Calculated properties

rev-vdW-DF2 run on BuPO3H2 adsorbed on bare Ru(0001), intact molecule, surface coverage 0.63 nm^-2 finished: shortest bond from adsorbate O to surface Ru = 2.14 Å
ωB97M-V//r²SCAN+rVV10 run on adsorbate-free amorphous HfO2, reaction Hf* + 2 BCl3(g) → [2 B in Hf's place, with 2 Cl adsorbed]* + HfCl4(g) at a top Hf atom (originally bonded to 5 O), simulation cell with a 1.19 nm² cross-section parallel to the surface (remark: not checked against measurements; one patch of a glass that a learned potential made) finished: reaction energy of the conversion = -4.45 eV